Simulation summary

## a shorted capacitor of polar (Pca21) Hf0.5Zr0.5O2 (111) between Rh(111) electrodes, 6 cation planes thick, ordered alloy, fcc Rh strained to fit the film, abrupt single-domain model, polarization counted from cubic fluorite, with 1/2 O removed and 1/2 N added for each outermost cation at its top interface, polarized toward the top interface
HSE06 band edges on the r2SCAN+rVV10 line-up results
remark: this method missed its lab check
electron Schottky barrier height with polarization pointing away from the interface: 2.41 eV
n-type SBH (polarization into the interface): 2.14 eV
Schottky barrier for holes ΦBp (P away from the contact): 3.34 eV
hole injection barrier at the electrode to which the polarization points: 3.61 eV

## bare (111)-oriented aluminum surface, surface Al atom (bonded to 7 Al, and to Cl and Ti of the adsorbate; 0.2 Å above the adsorbate-free surface's top heavy atom) beside the adsorbed product of the step TiCl4 → TiCl3* + Cl*, surface coverage 0.91 nm⁻²
PBEsol ΔSCF on r2SCAN+rVV10 geometries results
remark: its lab check passed, but had no case like this; the product may have lower forms
Al 2p3/2 BE (vs. EF, one-point calibration to experiment): 73.08 eV
Al 2p3/2 relative binding energy (substrate line set to zero): 0.44 eV

## HZO (HfZrO4) [No. 7], La(Zr)–W(Hf) pair, polar orthorhombic phase, Hf and Zr in alternate (001) planes, charge -1, spin 1, about C1 symmetry, nucleus: O with 1 W at 2.06 Å, 1 Hf at 2.15 Å and 1 Zr at 2.17 Å, 2.06 Å from the atom with the most spin
r2SCAN on HSE06 geometries results
remark: in a test radical the isotropic part was over 25% off the all-electron value
isotropic hyperfine interaction with the oxygen-17 nucleus: -1.88 MHz
anisotropic ¹⁷O hyperfine coupling constant b (A∥ = a + 2b): 1.94 MHz

## gas-phase ligand exchange Mo((CH3)3CN)2Cl2 + Si2H6 → MoH((CH3)3CN)2Cl + SiH3SiH2Cl
transition-state theory with Eckart tunneling on PBE0-D3(BJ)//ωB97X-D3(BJ) results
remark: not checked against measurements
log₁₀ of the rate coefficient in cm³ molecule⁻¹ s⁻¹ at 100 °C in the high-pressure limit: -25.6
log₁₀ of the rate coefficient in cm³ molecule⁻¹ s⁻¹ at 200 °C in the high-pressure limit: -23.5
log₁₀ of the rate coefficient in cm³ molecule⁻¹ s⁻¹ at 300 °C in the high-pressure limit: -22.0
log₁₀ of the rate coefficient in cm³ molecule⁻¹ s⁻¹ at 400 °C in the high-pressure limit: -21.0